DFT results

cubic Laves phase CaPt2 by AM05 -> calculated bandgap 0.0 eV
TaNbC2 (#174) by LAK -> DOS near EF (about ±0.4 eV) 0.458 states/eV per atom